At the r2SCAN level, ZrTi3N4 (space group Cmmm) shows a C11 of 523 GPa, a C12 of 132 GPa, a C13 of 195 GPa, a C22 of 588 GPa, a C23 of 134 GPa and a C33 of 507 GPa. According to r²SCAN+U, Tl2PbNp3O12 (space group C2/m) has a Tl-site V_zz of -9.18 ×10²¹ V/m², a thallium electric field gradient (EFG) asymmetry parameter of 0.63, a Pb-site V_zz of -12.8 ×10²¹ V/m² and a lead electric field gradient (EFG) asymmetry parameter of 0.74.